1. defect chalcopyrite Al2ZnTe4: MPB, on r2SCAN with the gap of HSE06 minimum pitch between two waveguides at 633 nm 578 nm
2. SrPb4Te5 in R-3m: HSE calculated direct band gap 1.27 eV